First-principles data

## Zn6Ag5La3 (space group Immm)
r2SCAN results
mean atomic volume: 20.5 Å3/atom

## In2Ag3Ca (space group P6/mmm)
r2SCAN results
mean atomic volume: 22.5 Å3/atom

## Cd2SeS (space group P-4m2)
PBEsol results
mean atomic volume: 26.4 Å3/atom

## Cu3TaTe2Se2 (space group Cmm2)
r2SCAN+rVV10 results
mean atomic volume: 23.9 Å3/atom

## PdRe3 (space group P6_3/mmc)
r2SCAN results
mean atomic volume: 14.6 Å3/atom

## NiTaRb2Se4 (space group Fddd)
r2SCANh results
mean atomic volume: 31.4 Å3/atom

## Au3K5Cs2 (space group Cmc2_1)
r2SCAN+rVV10 results
mean atomic volume: 43.6 Å3/atom

## Ba2SeO5 (space group Pnma)
HSE06 results
mean atomic volume: 15.7 Å3/atom